Calculated properties

## non-polar orthorhombic (Pbcn) HfO2 with Sr on 6.25% of the cation sites and compensating vacancies on 3.12% of the O sites, with the dopants filling adjacent cation planes in turn, normal to the polar phase's b axis, stress-free, Hf30Sr2O62 cell
r2SCAN meta-GGA results
remark: not checked against measurements
shortest lattice parameter of the pseudocubic cell: 4.954 Å
pseudocubic lattice parameter b_pc, with a_pc ≤ b_pc ≤ c_pc: 5.246 Å
pseudocubic long-axis length: 5.713 Å

## the gas-phase reaction TiF3 → TiF2 + F
a collision-limit estimate on ωB97M-V//PBE0-D3(BJ) results
remark: not checked against measurements
upper bound on log10(k∞/s⁻¹) at 200 °C: -50.1
upper bound on log10(k∞/s⁻¹) at 300 °C: -38.4
upper bound on log10(k∞/s⁻¹) at 400 °C: -30.2

## amorphous InGaZnO4 (cooled at 270 K/ps), O atom (bonded to 2 In and 1 Ga; 2.98 Å from the defect) at an O vacancy holding two H (charge 0; as two H on metals; the missing O was bonded to 2 In, 1 Ga and 1 Zn; nearest metals Ga at 1.8 Å, In at 2.2 Å, In at 2.3 Å, Zn at 2.3 Å and In at 3.6 Å)
r2SCAN meta-GGA results
remark: such values missed their lab check; a learned potential made the glass
¹⁷O quadrupolar coupling constant C_Q: 5.12 MHz
quadrupolar asymmetry parameter η_Q: 0.74

## amorphous In-Ga-Zn oxide (In:Ga:Zn = 1:3:6), O atom (bonded to 1 Ga and 3 Zn; to 1 In, 1 Ga and 2 Zn without the defect; 3.33 Å from the defect) at interstitial H (charge +1; as a hydroxyl; nearest metals Ga at 2.3 Å, Zn at 2.5 Å, In at 2.6 Å, In at 2.9 Å and Ga at 2.9 Å)
r2SCAN meta-GGA results
remark: such values missed their lab check; a learned potential made the glass
¹⁷O quadrupolar coupling constant C_Q: -2.70 MHz
quadrupolar asymmetry parameter η_Q: 0.45

## Ni_5 on clean β-Mo2N(001), lowest-lying isomer found, unreacted with the support
r2SCAN+rVV10 results
remark: this method missed its lab check; the slab's magnetism may be an artefact; the flat form isn't level
per-atom dissociation energy of the supported cluster into isolated adatoms: 0.18 eV
binding energy of one atom to the rest of the adsorbed cluster, relative to an isolated adatom (positive if bound): 0.07 eV
formation energy per atom relative to the bulk metal: 0.62 eV
per-atom atomization energy of the supported cluster, to free atoms and the bare surface: 4.23 eV

## Cu(111) (clean surface), surface Cu atom (bonded to 9 Cu, and to Mo of the adsorbate; 0.1 Å below the adsorbate-free surface's top heavy atom) beside the adsorbed product of the step MoOCl4 → MoOCl3* + Cl*, adsorbate coverage of 1.14 per nm²
r2SCAN+rVV10 results
remark: may be in another magnetic state; the product may have lower forms
minimum bond distance r_min(Cu–Cu): 2.42 Å
maximum bond distance r_max(Cu–Cu): 2.60 Å
Cu–Mo(ads) bond length: 2.46 Å

## rutile TiO2 with 2 Ti replaced by La and 1 oxygen vacancy in a supercell of 8 formula units, stress-free P1 structure, lowest-energy arrangement identified
r2SCAN+rVV10 results
remark: not checked against measurements; the rutile cell is probably only metastable; the rutile cell is partly reconstructed
ECN of La: 5.9
maximum atomic displacement of La relative to its ideal position: 0.79 Å
maximum atomic displacement of O relative to its ideal position: 0.77 Å

## Si(100)-(2×1), with one H on each dimer atom, reaction Si-H* + MoCl5 → Si-MoCl4* + HCl at a full inhibitor layer of butylphosphonic acid (bound by BuPO3H2 + H* → PC4H10O3* + H2; 5.1 per nm²), less one molecule per cell,, 1.18 nm² cell
HSE06-D3(BJ)//r2SCAN+rVV10 results
remark: not checked against measurements
final-state energy with products adsorbed, relative to reactants at infinite separation: 1.97 eV